Simulation summary

formula & system & functional & remark & result \\
\hline
polar orthorhombic (Pca21) ZrO2 with Ti on 6.25% of the cation sites & (111) film at +2% biaxial strain, one quasi-random Zr30Ti2O64 cell & r2SCAN+rVV10 & - & Bader charge of Ti (average) 2.35 e; Bader charge of Zr (average) 2.69 e; Bader charge of O (average) -1.34 e \\
reaction step from Al(CH3)2* and MoO2Br2* to Al(CH3)2Br* and MoO2Br* on the Mo(110) facet & - & optB88-vdW//rev-vdW-DF2 & the same calculation in rev-vdW-DF2 missed its lab check; only an estimate, as no saddle converged; a reactant or product has no intact minimum & E_act vs. separately adsorbed reactants 0.30 eV \\
F-terminated Si(100)-(2×1) (one F per dimer atom) & one impact of a neutral 35 eV Ar atom, incident along the normal, on a line that passes 1.31 Å from Si 2.5 Å below the top and 0.63 Å from Si 3.9 Å below the top, slab at 0 K, depths below the host's highest atom, negative above it & r2SCAN molecular dynamics & one trajectory, not a mean & ΔE_pot at 570.8 fs 11.15 eV \\
a-InGaZnO4 (cooling rate 270 K/ps) & O atom (bonded to 2 In, 1 Ga and 1 Zn at 1.89 to 2.29 Å), melt-quench model no. 3, without defects & r2SCAN with semicore states & such values missed their lab check; a learned potential made the glass; the sign means little, as η is near 1 & nuclear quadrupole coupling constant C_Q of ¹⁷O 2.25 MHz \\
the gas-phase reaction VO(OiPr)3 → V(O)H(OiPr)2 + Me2CO & - & r2SCAN-D4//PBE0-D3(BJ) & not checked against measurements & ΔH‡ (298 K), one step 199.2 kJ/mol \\
process SiF(NH2)2(g) + e⁻ → Si(NH2)2(g) + F⁺(g) + 2e⁻ & - & PBE0-D3(BJ)//ωB97X-D3(BJ) & not checked against measurements & thermochemical threshold at 0 K 21.99 eV \\
short-circuited Pt/BaTiO3/Pt heterostructure (tetragonal P4mm film, all layers (001)-oriented) & 13 cation planes thick, ending in TiO2, fcc Pt strained to fit the film, abrupt single-domain model, at the interface that the polarization points away from & r2SCAN+rVV10 & not checked against measurements & interfacial separation (outermost film cations to first electrode plane) 2.12 Å; buckling Δz of the first electrode plane 0.00 Å; QTAIM charge per unit area on the closer half of the electrode 0.29 e/nm²; avg. Bader charge, outermost film O -1.14 e; furthest extent of the film's oxygen beyond its last cation layer towards the electrode 0.01 Å \\
amorphous Si4O5N2 & one Ne atom & transition-state theory on r2SCAN+rVV10 & not checked against measurements; a learned potential made the glass; uncertain by an order of magnitude or more; a real film may be far more permeable; in some cells the top is approximate, as no saddle converged, or the barrier is only a lower bound for its path & log10 of the permeability coefficient in mol/(m·s·Pa) at infinite dilution and 25 °C, median over 5 simulation cells -24.9; log10 of the permeability coefficient in mol/(m·s·Pa) at infinite dilution and 200 °C, median over 5 simulation cells -20.7; log10 of the permeability coefficient in mol/(m·s·Pa) at infinite dilution and 400 °C, median over 5 simulation cells -18.5; log10 of the permeability coefficient in mol/(m·s·Pa) at infinite dilution and 900 °C, median over 5 simulation cells -16.3 \\